First-principles data

1. reaction FeCl₂(CO)⁺(g) → FeCl(CO)(g) + Cl⁺(g): ωB97M-V//ωB97X-D3(BJ) (remark: not checked against measurements) dissociation energy at 0 K 7.06 eV
2. gas-phase dissociation GaMe(CF3)⁻ → GaMe + CF3⁻: ωB97M-V//ωB97X-D3(BJ) (remark: not checked against measurements) dissociation energy at 0 K 1.51 eV
3. gas-phase dissociation SiMe3(SH)⁺ → SiMe3 + SH⁺: ωB97M-V//ωB97X-D3(BJ) (remark: not checked against measurements) dissociation energy at 0 K 5.52 eV
4. reaction AuCl(NH₃)⁺(g) → Au(NH₃)(g) + Cl⁺(g): ωB97M-V//ωB97X-D3(BJ) (remark: not checked against measurements) dissociation energy at 0 K 8.30 eV
5. gas-phase dissociation RuMeF⁺ → RuMe⁺ + F: ωB97M-V//ωB97X-D3(BJ) (remark: not checked against measurements; a ground state's spin is unsure) dissociation energy at 0 K 3.64 eV
6. bond cleavage in gaseous OsOF₂⁻ yielding OsF₂⁻ and a neutral O atom: ωB97M-V//ωB97X-D3(BJ) (remark: not checked against measurements) dissociation energy at 0 K 5.34 eV
7. the gas-phase dissociation VO(NH2)2⁻ → V(NH2)2 + O⁻: ωB97M-V//ωB97X-D3(BJ) (remark: not checked against measurements; unsure, as CCSD(T) disagrees) dissociation energy at 0 K 5.84 eV
8. gas-phase dissociation SiCl3(NHMe)⁻ → SiCl2(NHMe) + Cl⁻: ωB97M-V//ωB97X-D3(BJ) (remark: not checked against measurements) dissociation energy at 0 K 1.51 eV